Crystal; Space group; System; Theory; Remark; Ionization energy [eV]; observed
monoclinic Ga2O3(100) surface; -; 11.9 Å film; PBEsol+D3; -; 7.08; -
ZnInAlO4(11-20) surface; R3m, rhombohedral; 8.2 Å film; DFT-HSE06; -; 7.01; -
cassiterite (SnO2); -; (001) slab, 4.9 Å film; DFT-HSE06; -; 7.41; SnO2 (P42/mnm): ionisation energy 7.9 eV (valence band maximum relative to vacuum)
NiAs-type MgTe(10-10) surface; P6_3/mmc, hexagonal; 7.3 Å film; AM05; -; 5.59; -
herzenbergite (SnS); -; (010) slab, 6.0 Å film; HSE06@PBE; -; 5.50; SnS (Pnma): ionisation energy 4.71 eV (single crystal, 300 K, XPS)
ZrO2; -; slab cut parallel to the (100) plane, about 10 Å thick, with S for the outermost O; DFT-r2SCAN; -; 6.88; -
Ga2Al2GeO8(001) surface; C2/m, monoclinic; 22.9 Å film; DFT-PBEsol; -; 6.76; -
Sc2SeS2; -; sheet; LAK; -; 6.90; -
CdAs; -; (010) film, about 8 Å thick, with Sb for the outermost As; PBE+D4; -; 4.19; -
Ge-III(001) surface; -; 7.2 Å film, hydrogen-capped; DFT-PBE; -; 5.19; -
InAlSSe; -; sheet; PBE0@PBE; doubtful; 6.39; -
wurtzite HgS(10-10) surface; -; 10.8 Å film; r2SCAN+D4; -; 5.75; HgS (phase not stated): ionisation energy 5.9 eV (photoelectric threshold)